Calculated properties

Calculations on the recoil ejection of SiCl from the surface of clean Si(100)-p(2×2) buckled-dimer surface after addition of 0.8 HCl per nm² (SiCl with 3 Si-Si bonds to the surface given a translational kick straight out along the normal, its Si starting 1.94 Å under the highest atom, in a 1.18 nm² cell at 0 K) with r2SCAN (remark: this method missed its lab check on differences between elements' cohesive energies) yield a rigid separation energy of neutral SiCl from the surface (no atoms relaxed) of 6.35 eV.